First-principles data

rev-vdW-DF2 run on reaction Ru(chd)(CO)3* → Ru(cyclo[CH2CHCHCHCHCH])(CO)3* + H* on Ru(0001) precovered with 3.8 NH per nm², 1.59 nm² cell, chd: 1,3-cyclohexadiene finished: C-H bond length in the transition state (breaking bond) = 1.41 Å, imaginary frequency of the transition state (magnitude, rigid slab) = 720 1/cm, net adsorbate charge at the transition state from Bader analysis = -1.23 e, zero-point vibrational energy correction to the forward reaction barrier = -0.20 eV